{"compound": "C", "space_group": "Fd-3m, No. 227", "system": "molybdenum at a substitutional site, charge 0, spin 1, about Td symmetry, nucleus: C with 4 C at 1.53 to 1.55 Å, 4.38 Å from the atom with the most spin, mean of 12 alike", "method": "HSE06", "¹³C hyperfine tensor eigenvalue with the smallest absolute value [MHz]": 0.39, "intermediate-magnitude principal value of the ¹³C hyperfine tensor [MHz]": 0.42, "largest-magnitude principal value of the ¹³C hyperfine tensor [MHz]": 1.07, "core-polarization contribution to the ¹³C isotropic hyperfine coupling constant [MHz]": 0.02}
{"compound": "4H-SiC", "space_group": "P63mc", "system": "F on C's site next to vanadium (V, which isn't a vacancy) on Si's site, 4H polytype, charge +2, spin 1, on the hexagonal site of C and the quasi-cubic site of Si, about C1 symmetry, nucleus: C with 3 Si at 1.85 to 1.86 Å and 1 V at 1.99 Å, 1.99 Å from the atom with the most spin", "method": "HSE06", "¹³C hyperfine tensor eigenvalue with the smallest absolute value [MHz]": -14.3, "intermediate-magnitude principal value of the ¹³C hyperfine tensor [MHz]": -14.7, "largest-magnitude principal value of the ¹³C hyperfine tensor [MHz]": -15.0, "core-polarization contribution to the ¹³C isotropic hyperfine coupling constant [MHz]": 2.46}